## Ag2Ga2Se3S in C2
DFT-r2SCAN results
average volume per atom: 24 A^3/atom

## CaNi4In6(301) slab in I-42m, spin polarization neglected
DFT-r2SCAN results
work function Φ: 4.0 eV

## Y2CuGe4O12 in P-1
DFT-HSE06 results
theoretical direct band gap: 4.54 eV
density: 4.75 g/cm^3
signed distance to the hull of all other phases (positive above): 0 meV/atom

## (HI)(I2) in P21/c, (100) surface
r2SCAN+rVV10 results
specific surface energy: 0.1 J m⁻²

## InGeSe3 in R-3
r2SCAN+rVV10 results
magnetic moment: 0.0 μ_B/atom

## murdochite-type Ni6MnO8
r2SCAN+U results
compression modulus: 185 GPa

## Ca8Zn3CoSi8O28 in P-4
r2SCAN+U results
remark: the magnetic order is undecided
magnetic moment: 0.1 μ_B/atom

## NaZn2GaSe4 in I-42m
r2SCAN+rVV10 results
remark: the crystal is unstable
energy released on O2 uptake: 5.32 eV per molecule

## ZnMnS2 in P3m1
r2SCAN+U results
maximum local magnetic moment: 4.26 μB
μ0M: 0.00 T
energy of the lowest non-ferromagnetic order relative to the ferromagnetic state: -76 meV per magnetic atom

## Rh3In2Sn2 in C2/m
DFT-r2SCAN results
rigidity modulus: 33 GPa
Young's modulus: 88.8 GPa

## Ca4NH5 in Immm
r2SCAN+rVV10 results
density: 2.00 g/cm^3
signed distance to the hull of all other phases (positive above): 60 meV/atom
cohesive energy of the solid: 3.29 eV atom⁻¹

## CrF5 in Pbcm
the RPA on the spins' coupling (on r2SCAN+U's orbitals) results
remark: too small to rank the orders
energy of antiparallel relative to parallel spins in the random phase approximation: -3 meV per magnetic atom